First-principles data

RPBE ΔSCF on r2SCAN+rVV10 geometries run on clean NiSi(010) surface (indexed in Pnma with b as the shortest axis), surface Ni atom (bonded to H and 4 Si, and to Si of the adsorbate; 0.1 Å above the adsorbate-free surface's top heavy atom) beside reacted SiH4 (split into SiH3 (on Ni and Si) and H (on Si)), areal coverage of 0.89 per square nanometer (remark: its lab check passed, but had no case like this; the thin slab distorts; the surface is metastable, as it has a lower form; other products may be lower) finished: core-level Ni 2p3/2 binding-energy shift (relative to the substrate's own line) = -0.49 eV